Simulation summary

optB88-vdW predicts that Ga5N2PSbAs (Cm) has a mixing energy relative to Ga₅N₂PAs₂ and Ga₅N₂PSb₂ in the Cm structure of -2.478 meV per atom.